Task: estimate the PBEsol result for SrCaMgTeO6 (Cm).
Answer: lowest optical phonon at the zone centre (negative if imaginary) 37.38 cm⁻¹, mean electronic relative permittivity 3.794 and long-wavelength refractive index (mean over directions) 1.948